Simulation summary

Q: What does r2SCAN+rVV10 give for single Mo atom on suspended single-layer 1T-HfSe2 with one V_Se in the top face (remark: not checked against measurements)?
A: The energy barrier for penetration through the sheet from above, measured from the landing site is 1.59 eV and the bottom-to-top penetration barrier (Eb) from the as-landed adsorbed state is 1.80 eV.

Q: What does r2SCAN+rVV10 give for single Sb atom on freestanding graphene containing a V6 pore (one missing hexagon) (remark: not checked against measurements; the saddle is unconfirmed; leaving the opening costs more)?
A: The Eb for penetration through the sheet, from the landing site is 0.01 eV.

Task: estimate the RPBE on r2SCAN+rVV10 geometries result for one niobium atom on an unsupported 1H-phase WSe2 monolayer with one selenium vacancy on the upper side (remark: not checked against measurements; the top is a crossing of two electronic states; from below, a trap on the path costs more to leave; assumes that the spin changes freely).
Answer: energy barrier for penetration through the sheet from above, measured from the landing site 3.76 eV and bottom-to-top penetration barrier (Eb) from the as-landed adsorbed state 1.40 eV

Q: What does RPBE on r2SCAN+rVV10 geometries give for one In adatom on free-standing graphene with a H-saturated four-atom hole (one C and its three neighbours removed), one H per each of 6 edge atoms (remark: not checked against measurements)?
A: The Eb for penetration through the sheet, from the landing site is 2.25 eV.

Task: estimate the HSE06+rVV10 on r2SCAN+rVV10 geometries result for W single atom + 2 V_Se (adjacent, both top layer) in free-standing 1H-WSe2 monolayer (remark: not checked against measurements; from below, a trap on the path costs more to leave; leaving the opening costs more; this method shows no barrier at that structure).
Answer: bottom-to-top penetration barrier (Eb) from the as-landed adsorbed state -0.27 eV

Task: estimate the r2SCAN+rVV10 result for single Ta atom on free-standing monolayer 1H-WS2 with a V_WS6 vacancy complex (one W and its six S neighbours missing) (remark: not checked against measurements; the empty opening is metastable; leaving the opening costs more).
Answer: Eb for penetration through the sheet, from the landing site 0.44 eV

Q: What does r2SCAN+rVV10 give for one Au adatom on free-standing graphene with a H-saturated four-atom hole (one C and its three neighbours removed), one H per each of 6 edge atoms (remark: not checked against measurements; the highest hop lies on one face, not in the crossing)?
A: The Eb for penetration through the sheet, from the landing site is 1.25 eV.

Q: What does rev-vdW-DF2 on r2SCAN+rVV10 geometries give for one Na atom on free-standing monolayer 1T-ZrS2 with one S vacancy in the upper face (remark: not checked against measurements; a trap on the path costs more to leave)?
A: The energy barrier for penetration through the sheet from above, measured from the landing site is 2.69 eV and the bottom-to-top penetration barrier (Eb) from the as-landed adsorbed state is 3.01 eV.